DFT results

Q: What does r2SCAN meta-GGA give for WRu2Zn (Fm-3m)?
A: The heat of formation is -0.18 eV atom⁻¹.

Task: estimate the r2SCAN meta-GGA result for orthorhombic Ir2Ti (Cmmm, orthorhombic).
Answer: heat of formation -0.86 eV atom⁻¹

Task: estimate the r2SCAN meta-GGA result for hexagonal AlC2Hf4Se (P-6m2, hexagonal).
Answer: heat of formation -1.08 eV atom⁻¹

Task: estimate the DFT-LDA result for CuTe5 (Cmmm) (remark: doubtful: it includes the strain energy of another functional's geometry).
Answer: heat of formation 0.08 eV atom⁻¹

Task: estimate the PET-OMat-S (machine-learned potential) result for SrCu3InS4 (Ama2).
Answer: heat of formation -0.72 eV atom⁻¹

Task: estimate the MACE-MPA-0 (machine-learned potential) result for cubic Co4NiTi (F-43m, cubic).
Answer: heat of formation -0.11 eV atom⁻¹

Q: What does DFT (PBEsol) give for rhombohedral ordered Cs1.5Li1.5As (R-3m, rhombohedral)?
A: The heat of formation is -0.49 eV atom⁻¹.

Task: estimate the revTPSS result for BaBiPO6 (P312) (remark: doubtful: it includes the strain energy of another functional's geometry).
Answer: heat of formation -1.79 eV atom⁻¹

Q: What does DFT-LDA give for tetragonal AuMgPdTa (P4mm, tetragonal) (remark: doubtful: it includes the strain energy of another functional's geometry)?
A: The heat of formation is -0.39 eV atom⁻¹.

Q: What does r2SCAN meta-GGA give for rhombohedral MgPb2Sn2Te5 (R-3m, rhombohedral)?
A: The heat of formation is -0.48 eV atom⁻¹.

Q: What does MACE-MPA-0 (machine-learned potential) give for CoFeAl (I4mm)?
A: The heat of formation is -0.28 eV atom⁻¹.

Task: estimate the vdW-DF-C09 result for orthorhombic GaSnTi6 (Pmm2, orthorhombic) (remark: doubtful: it includes the strain energy of another functional's geometry).
Answer: heat of formation -0.31 eV atom⁻¹

Q: What does DFT-LDA give for BaPb4Te5 (Immm) (remark: doubtful: it includes the strain energy of another functional's geometry)?
A: The heat of formation is -0.60 eV atom⁻¹.

Q: What does r2SCAN meta-GGA give for tetragonal VW2 (I4/mmm, tetragonal)?
A: The heat of formation is -0.10 eV atom⁻¹.

Task: estimate the PET-MAD-S 1.6 (machine-learned potential) result for Li5HCl4 (I4/mmm).
Answer: heat of formation -1.71 eV atom⁻¹

Q: What does r2SCAN meta-GGA give for tetragonal In2N7Sc2Y3 (I4/mmm, tetragonal)?
A: The heat of formation is -1.43 eV atom⁻¹.